compound	symmetry	case	method	remark	CBM effective mass [m₀]
HgCdCl2Br2	No. 11	+0.8% uniaxial strain along [010]	PBE+D3(BJ)	-	0.35
Cd2HgZnS4	P3m1	-	TPSS	-	0.11
NaLaTi2O6	Amm2	-1.2% biaxial strain in the (010) plane	GGA-PBE	doubtful	0.58
Cs2Se3	No. 36	-	GGA-PBEsol	-	0.49
AgLiP2S6	No. 5	-1.5% biaxial strain in the (010) plane	GGA-PBEsol	-	1.89
orthorhombic SiSe2	Ibam	+1.5% biaxial strain in the (100) plane	r2SCAN+D3(BJ)	-	0.70
ScYB2O6	No. 148	+2% biaxial strain in the (0001) plane	GGA-PBE	-	1.72
AlGaIn2S6	No. 187	-	GGA-PBEsol	-	0.09
In2SeS	No. 187	-1% biaxial strain in the (0001) plane	rev-vdW-DF2	-	0.10
berlinite (AlPO4)	-	+1.5% uniaxial strain along [11-20]	GGA-PBEsol	-	0.51
NbTaLiNaO6	No. 146	-	GGA-PBE	doubtful	1.16
SnCO4	C2/m	-	PW91	-	0.51